DFT results

formula	space group	system	functional	remark	E<sub>surf</sub> [J m⁻²]
NaZnP(100)	P4/nmm, #129	6.0 Å film	PBE+D3	-	1.0
ordered PtGe<sub>0.5</sub>Si<sub>0.5</sub>(010)	P2<sub>1</sub>/m, #11	3.7 Å film	PET-OMAD-S (machine-learned potential)	-	1.2
hcp yttrium(10-10)	-	9.3 Å film	DFT (r2SCAN)	-	1.0
In<sub>3</sub>P<sub>2</sub>As(100)	I4/mmm, #139	7.8 Å film	PET-MAD-S 1.6 (machine-learned potential)	-	0.6
sodium zinc antimonide (NaZnSb)	P4/nmm, #129	(100) surface plane, 8.8 Å film	DFT (r2SCAN)	-	0.4
zinc germanium nitride (ZnGeN<sub>2</sub>)	R3m, #160	(11-20) surface plane, 4.8 Å film	PET-MAD-S 1.6 (machine-learned potential)	-	1.5
Mg<sub>5</sub>ZnO<sub>6</sub>(100)	C2/m, #12	4.5 Å film	rigid-ion Morse (force field)	-	2.0
W<sub>2</sub>MoSi<sub>6</sub>(001)	C2/m, #12	8.9 Å film	revPBE	doubtful: it includes the strain energy of another functional's geometry	2.6
ordered Mg<sub>0.5</sub>Cd<sub>0.5</sub>S(11-20)	P3m1, #156	6.0 Å film	r²SCAN+D4	-	0.6
cubic nickel diphosphide(001)	Pa-3, #205	10.8 Å film	DFT (r2SCAN)	doubtful: it includes the strain energy of another functional's geometry	1.2
alpha-titanium(III) oxide(0001)	-	4.7 Å film	DFT (PBE)	-	1.0
ordered LiTa<sub>0.5</sub>Nb<sub>0.5</sub>O<sub>3</sub>(010)	Amm2, #38	13.1 Å film	DFT (PBE)	doubtful: it includes the strain energy of another functional's geometry	0.1